compound & space group & system & functional & remark & result \\
\hline
Cu$_{7}$IrAl$_{8}$O$_{16}$ & C2/m, monoclinic & middle pair & DFT-HSE06 & - & computed largest spacing between adjacent energy levels near the Fermi level 0.948 eV; computed energy gap between occupied and unoccupied states 0.570 eV; total spin magnetic moment of the cell 4 μB; largest atomic spin magnetic moment 0.904 μB \\
Heusler MnCo$_{2}$Ge & - & substitutional As on the Co site, 25% As & DFT-HSE06 & - & average DOS within approximately ±0.4 eV of the Fermi level 0.284 states/eV per atom; spin polarisation in the vicinity of the Fermi level 12.69 %; total spin magnetic moment of the cell 12.04 μB; largest atomic spin magnetic moment 4.075 μB \\
Ga$_{19}$Sn$_{2}$P$_{15}$Sb$_{6}$ & Cm, monoclinic & middle pair & DFT-PBEsol & doubtful & pair interaction energy E$_{int}$ (negative values indicate attraction) -0.151 eV \\
SrPdAuSi$_{2}$ & I-4m2, tetragonal & - & PBEsol+DMFT & - & largest lasting magnetic moment of any d shell in the paramagnetic regime 0.024 μB; largest instantaneous d-shell magnetic moment 0.676 μB \\
Ti$_{2}$Nb$_{2}$Ge$_{7}$Si & C2, monoclinic & - & DFT (LDA) & - & average DOS within approximately ±0.4 eV of the Fermi level 0.364 states/eV per atom \\
Ni$_{2}$AgIn$_{2}$ & - & film with its surfaces parallel to the (0001) planes, about 10 Å thick (on the ordered crystal's own axes), with Bi for the outermost In & HSEsol+SOC & - & workfunction 4.23 eV \\
TiVNi$_{2}$SiGe$_{3}$ & C2/m, monoclinic & - & N12 & doubtful: it includes the strain energy of another functional's geometry & ΔE$_{f}$ -0.47 eV atom⁻¹ \\
Cs4AsP5 & Cm & - & DFT-r2SCAN & - & average electron effective mass 0.60 m₀ \\
(101) Ba$_{4}$AsP surface & P4/mmm, tetragonal & 17.6 Å film & r2SCAN+D3(BJ) & - & workfunction 1.98 eV \\
ZrPd2Cu & I4/mmm & - & DFT-PBEsol & - & elastic constant C$_{13}$ 142.8 GPa; elastic constant C$_{33}$ 266.5 GPa; elastic constant C$_{44}$ 82.44 GPa; Poisson's ratio (Hill) 0.331; v$_{L}$ (polycrystal) 5.187 km s⁻¹; transverse wave speed c$_{T}$ in a polycrystalline solid 2.605 km s⁻¹ \\
ZrTaCoSi2 & I-4m2 & - & DFT-PBEsol & - & lattice parameter along the a axis 3.767 Å; unit-cell parameter c 10.94 Å \\
Yb2MnS4 & Fd-3m & - & DFT-HSE06 & - & average DOS within approximately ±0.4 eV of the Fermi level 0.004 states/eV per atom; largest atomic spin magnetic moment 4.157 μB \\